Computed values

BaZrSi2O7 (C2) by MGGAC (remark: doubtful) -> hole mass (harmonic mean over directions) 2.157 m_e
KLi$_2$CuO$_2$ (I4/mmm, tetragonal) by r²SCAN (remark: doubtful) -> hole mass (harmonic mean over directions) 2.339 m_e
LaGe2NbO8 (I-4) by r²SCAN -> hole mass (harmonic mean over directions) 1.425 m_e
Ba4SeSH4 (Cmmm) by MS2 (remark: doubtful) -> hole mass (harmonic mean over directions) 2.462 m_e
MgCuP (F-43m, cubic) by GGA-PBEsol -> hole mass (harmonic mean over directions) 0.219 m_e, shear modulus (Hill average) 40.98 GPa, Young's modulus (Hill average) 106.5 GPa, elastic constant C11 142.9 GPa, elastic constant C12 61.26 GPa
K$_2$BaSnI$_6$ (R3, rhombohedral) by GGA-PBEsol (remark: doubtful) -> hole mass (harmonic mean over directions) 1.617 m_e
Ba$_2$Ca$_2$P$_2$O (I4/mmm, tetragonal) by SCAN -> hole mass (harmonic mean over directions) 0.337 m_e
AuC$_4$N$_3$ (Ima2, orthorhombic) by rVV10 (remark: doubtful: it relaxed to a cell whose proportions differ from the given one's by over 8%) -> hole mass (harmonic mean over directions) 1.654 m_e
NaBaHgAs (F-43m) by r²SCAN -> hole mass (harmonic mean over directions) 0.975 m_e
ScCu$_2$GaO$_4$ (P-3m1, trigonal) by AM05 (remark: doubtful) -> hole mass (harmonic mean over directions) 1.048 m_e
CaSbS$_2$Br (C2/m, monoclinic) by r2SCAN+D3(BJ) -> hole mass (harmonic mean over directions) 2.727 m_e
NaAgPtBr$_6$ (P312, trigonal) by TASK (remark: doubtful) -> hole mass (harmonic mean over directions) 2.154 m_e
InGa$_7$Se$_6$S$_2$ (P3m1, trigonal) by mTASK -> hole mass (harmonic mean over directions) 0.489 m_e
BeCd$_4$S$_2$Se$_3$ (R3m, rhombohedral) by r2SCAN+D3(BJ)-ATM -> hole mass (harmonic mean over directions) 0.365 m_e
Th$_4$N$_4$Br$_3$Cl (I4mm, tetragonal) by LAK -> hole mass (harmonic mean over directions) 1.077 m_e
K$_3$AgAu$_2$Cl$_6$ (C2/m, monoclinic) by r²SCAN (remark: doubtful) -> hole mass (harmonic mean over directions) 2.839 m_e
Na$_2$HgBr$_4$ (Cmmm, orthorhombic) by BEEF-vdW (remark: doubtful) -> hole mass (harmonic mean over directions) 1.919 m_e
CdBe5S5Se (P3m1) by optB86b-vdW -> hole mass (harmonic mean over directions) 0.669 m_e
Cs2NaInCl4 (P2/m) by GGA-PBEsol -> hole mass (harmonic mean over directions) 1.140 m_e, shear modulus (Hill average) 7.28 GPa, Young's modulus (Hill average) 19.26 GPa, Poisson's ratio (Hill average) 0.323, longitudinal speed of sound in a polycrystal 2.862 km/s
Ag$_2$CaSnSe$_4$ (I-42m, tetragonal) by r²SCAN (remark: doubtful) -> hole mass (harmonic mean over directions) 0.405 m_e
In$_2$PSb (Pmc2$_1$, orthorhombic) by MVS -> hole mass (harmonic mean over directions) 0.245 m_e
In$_2$AlGaS$_2$Se$_2$ (Pm, monoclinic) by r2SCAN+D3(BJ) -> hole mass (harmonic mean over directions) 0.391 m_e, highest zone-centre vibration of the computed cell 393.0 cm⁻¹, energy of mixing from InGaSSe and InAlSSe in the Pm structure 3.141 meV/atom
LuSi$_2$TaO$_8$ (I-4, tetragonal) by r²SCAN -> hole mass (harmonic mean over directions) 1.617 m_e
BaMgB2O5 (C2) by r²SCAN (remark: doubtful) -> hole mass (harmonic mean over directions) 2.965 m_e